DFT results

Task: estimate the HSE06 result for the Mn-vacancy pair (Mn_Ga–V_N) in alpha-GaN (charge +3, spin 2, about Cs symmetry, nucleus: Ga with 4 N at 1.92 to 1.95 Å, 3.26 Å from the atom with the most spin, mean of 2 alike) (remark: the isotropic part lacks core polarization).
Answer: isotropic hyperfine parameter a(⁶⁹Ga) 17.9 MHz and dipolar hyperfine coupling T(⁶⁹Ga) (A∥ = A_iso + 2T) 1.36 MHz